Computed values

Ga4NP2As in I-42m, +3.6% shear strain between [110] and [001] | r2SCAN | softest optical mode frequency at q = 0 (negative if unstable): 108.1 cm^-1
InAl2NAs2 in Imm2 | BLYP | near-Fermi-level density of states (DOS, window half-width ≈ 0.2 eV): 0.019 states/eV per atom
MgCd2ZnSO3 in Pm, +0.8% axial strain in the [010] direction | PBEsol | average volume per atom: 15.6 Å^3/atom
K2ThCu2S4 in C2/m, at 4.5 GPa | r2SCAN (remark: without LO-TO splitting) | highest phonon wavenumber at q = 0 (without LO–TO splitting): 332 cm^-1